Simulation summary

At the PET-MAD-S 1.6 (machine-learned potential) level, SrMgZn2F8 (Cmmm) shows a min. optical phonon freq. at Γ (imag. as negative) of -44.82 cm^-1.
At the HSE06 level, Nb3Rh (Pm-3n, No. 223) (+1.5% (001) biaxial strain, out-of-plane dimension fixed) (remark: without LO-TO splitting) shows an ω_max(Γ) of 314 cm^-1.
At the r²SCAN level, InAlP2 (P-4m2, No. 115) (under biaxial strain of +3% in the (001) plane) shows an a of 4.134 angstrom, a c-axis lattice parameter of 5.503 angstrom, a density ρ of 3.597 g/cm^3, a mean nearest-neighbour (NN) spacing of 2.449 angstrom, a shortest bond length from In to its first coordination sphere of 2.558 angstrom and a d_max from In to its first coordination shell of 2.558 angstrom.
At the PBEsol level, Rb2Cs2Zn4AsP3 (Cm, No. 8) shows a directionally averaged hole effective mass (harmonic mean) of 0.162 mₑ, an isotropic shear modulus μ (Hill approximation) of 25.71 GPa, a modulus of elasticity (Hill average) of 62.82 GPa, a maximum zone-centre vibrational frequency of the computational cell of 333.9 cm^-1, a ΔE_mix vs. P-3m1 RbCsZn2P2 and P-3m1 RbCsZn2As2 of 2.825 meV per atom and a polycrystalline Poisson's ratio ν (Hill average) of 0.222.
At the HSE12s level, SrTiPt (P4/nmm, No. 129) shows a DOS within ~0.2 eV of EF of 0.824 states/eV per atom.
According to HSEsol, ZrIn2Ga (I4/mmm, No. 139) has a theoretical E_gap of 0.0 eV.
At the PET-OMAD-S (machine-learned potential) level, MgCuAl (Imma, No. 74) shows an average volume per atom of 15 Å³/atom.
At the PBEsol level, MgAgInSn (P3m1, No. 156) (same cell size and shape as MgPdInSn) shows an in-plane ρ0 × λ (⊥ c) of 14.71 10⁻¹⁶ Ω m² and a (ρλ)_c of 16.64 10⁻¹⁶ Ω m².
At the HSE06 level, Fr2Se3 (Cmc2_1, No. 36) shows a theoretical E_gap of 1.7 eV.
According to PBEsol, Cd3In (Pm-3m, No. 221) has an average volume per atom of 22 Å³/atom.
According to SCAN, TaNbAsBi (Pmm2, No. 25) (remark: doubtful: it includes the strain energy of another functional's geometry) has an E_f of -0.1 eV per atom.
At the SCAN+rVV10 level, Ge2Si3C2 (R3m) (at 2 GPa) shows a theoretical E_gap of 0.0 eV.
At the PBEsol+SOC level, HfTi3 (P4/mmm) shows a theoretical E_gap of 0.0 eV.
According to LDA, MgPd2Ga (P4/mmm) has an average volume per atom of 15 Å³/atom.
At the PBEsol level, A15 V3Pt (Pm-3n) (-0.75% uniaxial strain along [110]) (remark: without LO-TO splitting) shows an ω_max(Γ) of 296 cm^-1.
According to HSEsol, CrB-type YGe (+1.6% (001) biaxial strain, out-of-plane dimension fixed) (remark: without LO-TO splitting) has an ω_max(Γ) of 207 cm^-1.